First-principles data

compound & system & theory & remark & ¹⁷O quadrupolar coupling constant C_Q [MHz] & asymmetry parameter of the nuclear quadrupole interaction \\
\hline
amorphous InGaZnO4 (cooled at 270 K/ps) & O atom (bonded to 2 Ga and 2 Zn at 1.84 to 2.26 Å), defect-free, quenched sample 8 & r2SCAN & such values missed their lab check; a learned potential made the glass & -3.29 & 0.84 \\